Simulation summary

Crystal, Symmetry, Case, Functional, Remark, Result
InZnAg2, #139, -, BEEF-vdW, -, "near-Fermi-level density of states (DOS, window half-width ≈ 0.4 eV) 0.302 states/eV per atom"
chalcopyrite GaAlAs2, I-42d, "(110) surface, 6.0 Å film", r2SCAN+SOC, doubtful: it includes the strain energy of another functional's geometry, surface formation energy 0.8 J/m^2
CaNiCN, P4/nmm, -, GGA-PBEsol, without LO-TO splitting, highest Γ-point phonon frequency 1351 cm-1
InGa2AsSb2, P3m1, "Zn substituting for Ga (site 2 of 4), 1 in 12", WC, -, calculated energy of the lowest unoccupied state relative to the highest occupied state 0.000 eV
Al2CuCo3, #99, -, PET-OMat-S (machine-learned potential), -, bulk elastic modulus 160 GPa
HgCd3S4, #215, "Zn(Hg) defect, 1 of 4 replaced", GGA-PBEsol, doubtful, ΔE_sub -1.2 eV
Rh2Cr(0001) surface, #194, d_slab = 6.4 Å, GGA-PBEsol, -, calculated electronic band gap 0.0 eV
Ti4C2SSe(11-20) surface, #187, d_slab = 6.4 Å, r²SCAN, -, workfunction 4.0 eV
stannite-type copper cadmium tin selenide, -, "Ir(Cu) defect, 1 of 8 replaced", AM05, "doubtful: the moment doesn't fit the electron count, so bands are partly filled on this k-mesh", net spin magnetisation per cell 0.782 μ_B; maximum site-projected spin moment 0.316 μ_B
PtCo4Fe, -, "slab cut parallel to the (10-10) plane, ~10 Å thick, outermost Co replaced by Mn", GGA-PBEsol, -, ⟨d_NN⟩ 2.387 Å; thickness d from the bottommost to the topmost atom 9.345 Å; distance from a substituted site to the nearest host atom in the film 2.373 Å
YLuBi2O8, C2, -, SevenNet-0 (machine-learned potential), -, bulk elastic modulus 113 GPa
Si2CGe, #12, -, r²SCAN, -, "near-Fermi-level density of states (DOS, window half-width ≈ 0.2 eV) 0.101 states/eV per atom"
Al2CuAu6, #69, -, PET-OMat-S (machine-learned potential), -, bulk elastic modulus 122 GPa
Cd3BeO4, #31, "Cu(Cd) defect (site 2 of 2), 1 of 12 replaced", MS-B86bl, doubtful: it includes the strain energy of another functional's geometry, ΔE_sub 1.4 eV
MnFe2Ga3, Cmmm, "Co substituting for Fe, 1 in 12", HSE, -, ΔE_sub -0.2 eV
BiMg6SbN, #216, -, GGA-PBEsol, -, average volume per atom 20 Å³ per atom